DFT results

LAK gives tetragonal AlKSe2 [I-42d] a ΔHf of -1.3 eV/atom.
r2SCAN meta-GGA gives trigonal MgCd2SeTe2 [P3m1] a ΔHf of -0.8 eV/atom.